DFT results

Calculations on Pb_Sn in Sr-La-Sn compound SrLa2Sn2 [P4/mbm] (on 1 of 12 sublattice sites) with DFT-HSE06 yield a ΔE_sub of 0.20 eV.
With DFT-PBEsol, we obtain for Sr_La in La2RhPt3Si4 (lanthanum rhodium platinum silicide) [C222] (on 1 of 6 sublattice sites) a ΔE_sub of 1.01 eV.
Calculations on Tl_In in CrVO4-type indium phosphate (on 1 of 6 sublattice sites) with DFT-PBEsol yield a ΔE_sub of 2.55 eV.
Calculations on Sr_Ba (18-fold site) in Ba3Ir4Ge16 (barium iridium germanide) [Fmmm] (on 1 of 6 sublattice sites) with DFT-r2SCAN yield a ΔE_sub of 0.30 eV.
With DFT-r2SCAN, we obtain for Pb_Sn in Ba3MnSn2O9 (barium manganese tin oxide) [P-3m1] (on 1 of 4 sublattice sites) (remark: doubtful: it includes the strain energy of another functional's geometry) a ΔE_sub of 2.83 eV.
With TM, we obtain for Bi_In in wolframite-type indium vanadate [P2/c] (on 1 of 4 sublattice sites) (remark: doubtful: it includes the strain energy of another functional's geometry) a ΔE_sub of 0.95 eV.
Calculations on As_S in Zr3SSe4Te [P3m1] (on 1 of 4 sublattice sites) with r2SCAN+D3(BJ) yield a ΔE_sub of 2.23 eV.
Calculations on Zr_La in La-Y-Bi compound LaYBi [I4/mmm] (on 1 of 10 sublattice sites) with r2SCAN+SOC (remark: doubtful: it includes the strain energy of another functional's geometry) yield a ΔE_sub of 0.80 eV.
With DFT-PBEsol, we obtain for Hf_Ti in Ti-Pt-Ga compound TiPtGa [P63/mmc] (on 1 of 12 sublattice sites) a ΔE_sub of -0.10 eV.
Calculations on Ni_Co in Sr-Co-Ga compound SrCo2Ga3 [Cmcm] (on 1 of 8 sublattice sites) with DFT-r2SCAN (remark: doubtful: a missing or small moment may come from starting with too little spin, or none) yield a ΔE_sub of -0.65 eV.
With DFT (LDA), we obtain for As_N (site 5 of 6) in barium azide (BaN6) [P21/m] (on 1 of 48 sublattice sites) (remark: doubtful: it includes the strain energy of another functional's geometry) a ΔE_sub of 3.79 eV.
With DFT-r2SCAN, we obtain for C_N in Zr3TiN (zirconium titanium nitride) [R-3m] (on 1 of 7 sublattice sites) a ΔE_sub of 2.37 eV.
Calculations on Cu_Ni in calcium nickel nitride (CaNiN) [P42/mmc] (on 1 of 8 sublattice sites) with DFT (LDA) (remark: doubtful: it includes the strain energy of another functional's geometry) yield a ΔE_sub of 0.74 eV.
With SOGGA11, we obtain for Cd_In in MgAg2InF7 (magnesium silver indium fluoride) [Imma] (on 1 of 4 sublattice sites) (remark: doubtful: it includes the strain energy of another functional's geometry) a ΔE_sub of 2.58 eV.
With PET-OMat-S (machine-learned potential), we obtain for Sr_Ba (site 2 of 2) in Ba3Sc2BiO9 (barium scandium bismuth oxide) [P-3m1] (on 1 of 6 sublattice sites) (remark: doubtful) a ΔE_sub of 0.03 eV.
Calculations on Lu_Sc in strontium scandate (SrSc2O4) [Cmcm] (on 1 of 12 sublattice sites) with PET-OMat-S+D3(BJ) (machine-learned potential) yield a ΔE_sub of -0.26 eV.